Calculated properties

When a ferroelectric Pca2_1 Hf0.5Zr0.5O2(001) film sandwiched between W(110) electrodes under short-circuit conditions (8 cation planes thick, ordered alloy, bcc W strained to fit the film, abrupt single-domain model, polarization counted from cubic fluorite, with Hf in place of all the outermost cations at its top interface, at the bottom electrode) is calculated with PBEsol with a finer k-mesh on r2SCAN+rVV10 geometries (remark: the same calculation in r2SCAN+rVV10 missed its lab check; includes any change in the interface's bonding), the switching-induced shift of the electron injection barrier (P away from minus toward the electrode) is -0.48 eV.